Computed values

r²SCAN + T-matrix and Boltzmann transport gives Mo at the C position in 4H-SiC (P6_3mc, hexagonal) (4H phase, hexagonal carbon site, charge state 0, Mo displaced on relaxation as in a vacancy-interstitial pair, defect density 1e20 cm^-3) (remark: this method missed its lab check) a mean defect-induced phonon scattering rate at 2 THz of 1.2 ns⁻¹, a mean defect-induced phonon scattering rate at 3 THz of 8.6 ns⁻¹, a mean defect-induced phonon scattering rate at 4 THz of 59 ns⁻¹, a mean defect-induced phonon scattering rate at 6 THz of 320 ns⁻¹, a mean defect-induced phonon scattering rate at 8 THz of 210 ns⁻¹ and a mean defect-induced phonon scattering rate at 12 THz of 170 ns⁻¹.